Computed values

Within r²SCAN molecular dynamics, the recoil ejection of SiCl from the surface of Si(111), with one Cl on each top Si atom (kick 50° from the outward normal at a random open azimuth to the group SiCl as a whole, which has 3 Si-Si bonds to the surface and whose Si lies 2.06 Å below the highest atom, 1.15 nm² cell at 0 K, one trajectory after a recoil of 8.811 eV) is found to have a vertical displacement of SiCl at 17.11 fs of 0.55 Å, a vertical displacement of SiCl at 34.51 fs of 1.01 Å, a vertical displacement of SiCl at 60.19 fs of 1.53 Å, a vertical displacement of SiCl at 85.96 fs of 2.01 Å, a vertical displacement of SiCl at 114.43 fs of 2.55 Å and a vertical displacement of SiCl at 142.21 fs of 3.03 Å.